First-principles data

ordered In₀.₇₅Ga₀.₂₅Sb₀.₂₅P₀.₂₅As₀.₅ [Cm] / GGA-PBEsol / ΔEf: -0.15 eV/atom
Sc₂SnAs [R-3m] / GGA-PBEsol / D(E) averaged from about 0.2 eV below to about 0.2 eV above EF: 0.372 states/eV per atom / ⟨vF⟩: 4.955 10⁵ m/s
CuInBr₄ [I-4] / HSE (remark: doubtful: it includes the strain energy of another functional's geometry) / ΔEf: -0.86 eV/atom
ordered Mg₀.₂Hg₀.₄Zn₀.₄Se [I-4m2] / vdW-DF-C09 / hole effective mass (harmonic mean over directions): 0.139 m0
TiRhGa [P63/mmc] / PBEsol+SOC / average volume per atom: 14.3 Å^3/atom
ZrTaSi [I4/mmm], +4.5% shear strain between [001] and [100] / r²SCAN (remark: without LO-TO splitting) / highest-frequency Γ mode without LO–TO splitting: 355 cm⁻¹
HfS₃ [P2₁/m] / rev-vdW-DF2 / average volume per atom: 20.4 Å^3/atom
ordered Hf₁.₅Zr₀.₅CN [P4mm] / SCAN / D(E) averaged from about 0.2 eV below to about 0.2 eV above EF: 0.183 states/eV per atom
ZnPd₂Cu [Fm-3m], -0.8% biaxial strain in the (110) plane / HSE03 / D(E) averaged from about 0.2 eV below to about 0.2 eV above EF: 0.127 states/eV per atom / strain energy per atom: 1.472 meV per atom / average in-plane stress (σxx + σyy)/2 (tensile > 0): -2.215 GPa
ordered InP₀.₅Sb₀.₅ [Cm] / GGA-PBEsol / Voigt–Reuss–Hill shear modulus: 25.14 GPa / E_Hill: 65.03 GPa / ω_max(Γ) of the simulation cell: 308.1 cm⁻¹ / VRH Poisson's ratio: 0.294 / HV (empirical estimate): 3.795 GPa / longitudinal sound velocity vl (polycrystalline): 4.011 km s⁻¹
KGaO₂ [I-42d] / DFT-LDA / ΔEf: -2.19 eV/atom
Au₅Ag [P4/mmm] / optB88-vdW / D(E) averaged from about 0.2 eV below to about 0.2 eV above EF: 0.305 states/eV per atom
SrCuSi [P63/mmc] / GGA-PBEsol / lowest zone-center optical phonon frequency (negative if imaginary): 83.81 cm⁻¹
MgCdSTe [Pmm2], -1.5% biaxial strain in the (001) plane / rSCAN / calculated Eg: 1.40 eV
Ti₄SiO [P2/m] / MACE-MPA-0 (machine-learned potential) / lowest zone-center optical phonon frequency (negative if imaginary): 118.8 cm⁻¹
Li₂ZnThTe₄ [P2/m] / CAM-B3LYP / average volume per atom: 29.2 Å^3/atom
Nb₃Mo₅ [P4mm] / r²SCAN / electron-phonon resistivity at 300 K: 6.1 μΩ cm
AuGaO2 [R-3m], at 20 GPa / HSE / cell parameter a: 2.898 Å / c: 18.08 Å / calculated density: 11.31 g/cm3 / average distance from each atom to its closest neighbor: 1.963 Å / shortest O nearest-neighbour distance: 1.942 Å / distance from oxygen to the furthest atom in its first coordination sphere: 2.028 Å
ordered In₀.₂₅Al₀.₇₅P₀.₅Sb₀.₅ [C2] / GGA-PBEsol / calculated Eg: 1.10 eV
TaW₂MoP₄ [P3m1] / SCAN / calculated Eg: 0.00 eV
Ca₃CdO₄ [Pm-3m] / r2SCAN+D3(BJ) / average electron effective mass: 0.27 m0
SeS [P1], +1.5% biaxial strain in the (010) plane / HSEsol / calculated Eg: 2.52 eV
GdScO2 [R-3m], at 8 GPa / optB86b-vdW+U / average volume per atom: 16.3 Å^3/atom
FrLi₃S₂ [P-3m1], -2% biaxial strain in the (10-10) plane / r2SCAN+D4+SOC / average volume per atom: 32.1 Å^3/atom
ordered In₀.₂₅Ga₀.₇₅P₀.₂₅Sb₀.₇₅ [P3m1], +1% uniaxial strain along [0001] / PET-OMat-S (machine-learned potential) / strain energy per atom: 0.724 meV per atom / uniaxial stress (tension positive): 0.784 GPa
V2WRh [P4/mmm] / HSE / ΔEf: -0.25 eV/atom
YAgF₄ [P4/mmm], on the lattice of LaAgF4 / r²SCAN / calculated Eg: 3.04 eV
MoNb₅N₆ [P-6m2] / r2SCAN+SOC / average volume per atom: 10.6 Å^3/atom
Zr2Co2Ag [Immm], +1.5% biaxial strain in the (001) plane / HSE (remark: doubtful: it relaxed to a cell whose proportions differ from the given one's by over 8%) / calculated Eg: 0.00 eV
InAl2N3 [P3m1] / AK13 / one-third of the trace of the high-frequency dielectric tensor: 4.864 / n∞ (orientational average): 2.206
Sr₃Al₂O₆ [I4/mmm], +1.6% biaxial strain in the (001) plane / GGA-PBEsol / average volume per atom: 13.1 Å^3/atom
Heusler ScCu₂In, -1% biaxial strain in the (001) plane / DFT-LDA / D(E) averaged from about 0.2 eV below to about 0.2 eV above EF: 0.349 states/eV per atom / ⟨vF⟩: 5.946 10⁵ m/s / strain energy per atom: 1.424 meV per atom / average in-plane stress (σxx + σyy)/2 (tensile > 0): -1.373 GPa